Calculated properties

At the PET-OMat-S (machine-learned potential) level, TiMo<sub>2</sub>S<sub>4</sub>Se<sub>2</sub> (No. 164) (remark: doubtful: it includes the strain energy of another functional's geometry) shows an E<sub>f</sub> of -0.76 eV atom⁻¹. At the AM05 level, Li2SiSe3 (Imm2) (remark: doubtful: it includes the strain energy of another functional's geometry) shows an E<sub>f</sub> of -0.84 eV atom⁻¹. At the r2SCAN+SOC level, GaBNAs (No. 26) shows an E<sub>f</sub> of -0.22 eV atom⁻¹. According to MACE-MPA-0 (machine-learned potential), TiVAl<sub>2</sub> (No. 123) has an E<sub>f</sub> of -0.30 eV atom⁻¹. According to AM05, Y<sub>6</sub>Zn<sub>2</sub>AlIn<sub>3</sub> (No. 107) (remark: doubtful: it includes the strain energy of another functional's geometry) has an E<sub>f</sub> of -0.46 eV atom⁻¹. According to LDA, Li<sub>3</sub>BiTe<sub>4</sub> (No. 65) (remark: doubtful: it includes the strain energy of another functional's geometry) has an E<sub>f</sub> of -0.54 eV atom⁻¹. According to PBEsol, Ti2Ge3C5 (P3m1) has an E<sub>f</sub> of 0.18 eV atom⁻¹. According to HSE06, NaGeH<sub>3</sub> (No. 160) has an E<sub>f</sub> of -0.01 eV atom⁻¹. At the r²SCAN level, Ga<sub>2</sub>Al<sub>4</sub>P<sub>3</sub>Sb<sub>3</sub> (No. 156) shows an E<sub>f</sub> of -0.34 eV atom⁻¹. At the LDA level, Co3ZnC (Pm-3m) shows an E<sub>f</sub> of -0.09 eV atom⁻¹. According to PBEsol, KGaSi (No. 194) has an E<sub>f</sub> of -0.12 eV atom⁻¹. According to HSE06, BaIn<sub>2</sub>PbCl<sub>6</sub> (No. 146) has an E<sub>f</sub> of -1.52 eV atom⁻¹. According to PBEsol, CsNa<sub>2</sub>ScCl<sub>6</sub> (No. 146) has an E<sub>f</sub> of -2.03 eV atom⁻¹. According to vdW-DF2, SrSb<sub>3</sub> (No. 12) has an E<sub>f</sub> of -0.44 eV atom⁻¹. According to r²SCAN, InAsO<sub>4</sub> (No. 65) has an E<sub>f</sub> of -1.44 eV atom⁻¹. In experiments on InAsO4 (phase not stated), the formation enthalpy is -233.8 kcal/mol (298 K). According to r2SCAN+D3(BJ)-ATM, In3BAsSb3 (Pm) has an E<sub>f</sub> of 0.09 eV atom⁻¹.